HSE06 hybrid DFT run on CaPtN (P42/mmc, No. 131), point defect V_N^0, 24-atom supercell, elemental reference states (remark: doubtful: it includes the strain energy of another functional's geometry) finished: energy of formation = 0.9 eV
mBEEF run on Mg4RhGa (I4/mcm, No. 140), point defect V_Mg^0, 24-atom supercell, elemental reference states (remark: doubtful: it includes the strain energy of another functional's geometry) finished: energy of formation = 1.4 eV
r2SCAN+D3(BJ) run on TeAs2 (P-3m1, No. 164), point defect V_Te^0 (3-fold site), Te-rich environment, 63 atoms per supercell (remark: doubtful) finished: energy of formation = 1.5 eV
HSE06 hybrid DFT run on Sc5Ga2Te (Fmmm, No. 69), point defect V_Ga^0, 32-atom supercell, elemental reference states (remark: doubtful: it includes the strain energy of another functional's geometry) finished: energy of formation = 2.4 eV
r2SCAN+D3(BJ) run on K7NbAs4 (Pmn21, No. 31), point defect V_K^0 (9-fold site), 24-atom supercell, elemental reference states (remark: doubtful: it includes the strain energy of another functional's geometry) finished: energy of formation = 1.3 eV
SOGGA run on Mg2Pt9Sb (P4/mmm, No. 123), point defect V_Mg^0, 24-atom supercell, elemental reference states finished: energy of formation = 3.6 eV
PET-OMAD-S (machine-learned potential) run on Ti3NbC2N2 (Cmmm, No. 65), point defect N_C^0, 32-atom supercell, elemental reference states finished: energy of formation = -1.7 eV
HSE06 hybrid DFT run on RbAuZnS2 (Cmme, No. 67), point defect V_Rb^0, 30-atom supercell, elemental reference states (remark: doubtful: it includes the strain energy of another functional's geometry) finished: energy of formation = 3.1 eV
HSE06 hybrid DFT run on Ti2IrNiCu2Al2 (P-4m2, No. 115), point defect Al_Ir^0, 32-atom supercell, elemental reference states (remark: doubtful: it includes the strain energy of another functional's geometry) finished: energy of formation = 1.9 eV
DFT-LDA run on Mn6CN2 (P-31m, No. 162), point defect V_Mn^0, 27-atom supercell, elemental reference states (remark: doubtful: it includes the strain energy of another functional's geometry) finished: energy of formation = 2.0 eV
PET-OMat-S (machine-learned potential) run on Cd3Hg2ZnS6 (P3m1, No. 156), point defect V_Cd^0 (site 2 of 3), 48-atom supercell, elemental reference states finished: energy of formation = 3.2 eV
SevenNet-l3i5 (machine-learned potential) run on Fe4PdNi7 (P-1, No. 2), point defect Ni_Fe^0 (next to 3 Fe, 8 Ni and 1 Pd), 24-atom supercell, elemental reference states finished: energy of formation = 0.1 eV
DFT (PBEsol) run on Y8GaSb3Te4 (R-3m, No. 166), point defect B_i^0, 32-atom supercell, elemental reference states finished: energy of formation = 1.9 eV
DFT-LDA run on Cs2K2HgAs2 (R-3m, No. 166), point defect Hg_As^0, 28-atom supercell, elemental reference states (remark: doubtful: it includes the strain energy of another functional's geometry) finished: energy of formation = 1.4 eV
SevenNet-l3i5 (machine-learned potential) run on KTlTeSe4 (Cm, No. 8), point defect Te_Se^0 (site 2 of 2), 28-atom supercell, elemental reference states finished: energy of formation = 0.1 eV
r2SCAN meta-GGA run on Cd3HgS4 (P1, No. 1), point defect V_S^0 (site 1 of 8), 32-atom supercell, elemental reference states finished: energy of formation = 1.9 eV
HSE06 hybrid DFT run on Cs2SeCl6 (Fm-3m), neutral Se vacancy, 36-atom cell, from the pure elements (remark: doubtful: it includes the strain energy of another functional's geometry) finished: energy of formation = 4.2 eV
HSE06 hybrid DFT run on Cu3Si (C2/m), neutral Cu vacancy (site 2 of 3), 32-atom cell, Cu-rich (remark: doubtful: it includes the strain energy of another functional's geometry) finished: energy of formation = 0.7 eV
DFT (PBEsol) run on CsMg2Cd2As3 (Pmmm, No. 47), point defect Cd_As^0 (8-fold site), 32-atom supercell, elemental reference states finished: energy of formation = 2.1 eV
r2SCAN meta-GGA run on Ca2AgIn8 (P4/mmm), neutral Ag vacancy, 44-atom cell, from the pure elements finished: energy of formation = 0.3 eV
DFT-LDA run on Li2MgRuO4 (P2/m), neutral Li-on-Ru antisite, 32-atom cell, from the pure elements (remark: doubtful: it includes the strain energy of another functional's geometry) finished: energy of formation = -1.2 eV
PET-OMAD-S (machine-learned potential) run on TaW5Mo3 (P-1), neutral Mo vacancy (site 3 of 4), 36-atom cell, from the pure elements finished: energy of formation = 3.5 eV
DFT (PBEsol) run on Mg3Y3PdCuAl (P3), neutral Y vacancy, 27-atom cell, from the pure elements finished: energy of formation = 2.7 eV
HSE06 hybrid DFT run on Ba8Au5Ag (I-4), neutral Ba vacancy (next to 1 Ag and 2 Au), 28-atom cell, from the pure elements (remark: doubtful: it includes the strain energy of another functional's geometry) finished: energy of formation = 0.9 eV
r2SCAN meta-GGA run on Fe3PdNi4 (Pmma), neutral Pd-on-Fe antisite (site 1 of 3), 32-atom cell, from the pure elements finished: energy of formation = 0.4 eV
HSE06 hybrid DFT run on TaNb3V2C3 (P3m1, No. 156), point defect Nb_Ta^0, 36-atom supercell, elemental reference states (remark: doubtful: it includes the strain energy of another functional's geometry) finished: energy of formation = 0.2 eV
r2SCAN meta-GGA run on ScPtAu (I4mm, No. 107), point defect V_Au^0, 27-atom supercell, elemental reference states finished: energy of formation = 1.3 eV
mBEEF run on Ir2CoAl4 (R-3m, No. 166), point defect Ir_Al^0 (13-fold site), 28-atom supercell, elemental reference states (remark: doubtful: it includes the strain energy of another functional's geometry) finished: energy of formation = 2.6 eV
SevenNet-l3i5 (machine-learned potential) run on TaW2Mo (Fm-3m), neutral Mo vacancy, 32-atom cell, from the pure elements finished: energy of formation = 4.4 eV
AM05 run on Sn7Ge3Si4 (P1, No. 1), point defect V_Si^0 (site 1 of 4), 42-atom supercell, elemental reference states (remark: doubtful: it includes the strain energy of another functional's geometry) finished: energy of formation = -0.8 eV
HSE06 hybrid DFT run on W2MoN3 (P1), neutral W vacancy (site 3 of 3), 36-atom cell, from the pure elements (remark: doubtful: it includes the strain energy of another functional's geometry) finished: energy of formation = -2.3 eV
r2SCAN+D3(BJ)-ATM run on Ga3AlAs2Sb2 (Pm, No. 6), point defect As_Sb^0 (next to 4 Ga), 32-atom supercell, elemental reference states finished: energy of formation = -0.5 eV